GaAs with an AlAs content of 30% and magnesium doping of 10^18 cm⁻³, for a growth temperature of 800 °C and an anion share of 0.05 was studied in VASP (PBEsol with hybrid band edges), where its log10 of the holes per cm³ equals 17.88, its log10 of the compensating charge per cm³ equals 16.35 and its supersaturation equals -0.0789 eV.

Within PBE, a (101)-oriented surface of BaSi (Pnma) is found to have a surface energy of 0.55 J/m2.

Within r²SCAN, Rh₂GeSi (P2₁/m) is found to have a magnetic moment of 0.00 μB/atom.

ReIr (Pmma) was studied in r²SCAN, where its volume equals 14.3 Å³/atom.

TaNBr₂ (Imm2) was studied in r2SCAN+rVV10, where its magnetic moment equals 0.00 μB/atom.

The (001) surface of BaPtCd (P4/nmm) was studied in r²SCAN, where its work function equals 1.83 eV.

A (111)-oriented surface of α-ThC₂ was studied in r2SCAN+rVV10, where its surface energy equals 1.34 J/m2.

Within r2SCAN+rVV10, Sr₂SbI (R3̄m) is found to have a density of 4.46 g/cm³, an energy above competing phases of 9 meV/atom and a cohesive energy of 3.59 eV/atom.

KBaSrPt (P3m1) was studied in r2SCAN+rVV10, where its calculated band gap equals 0.00 eV.

Within our DFT code (PBEsol), Si: the Si(001) surface with 2 Ge, 1 Si and 2 H added, structure 743d64 is found to have an energy from the start of -1.55 eV.

Within HSE06, wurtzite AlSb is found to have a calculated band gap of 1.62 eV. In experiments on AlSb (sphalerite, F-43m), the band gap is 1.6 eV (298 K).

Within HSE06, with the vacuum from r2SCAN+rVV10, a (010)-oriented surface of NeArAs₄O₆ (Cm) is found to have an ionisation energy by HSE06 of 6.81 eV and an electron affinity by HSE06 at the most stable face of 1.32 eV.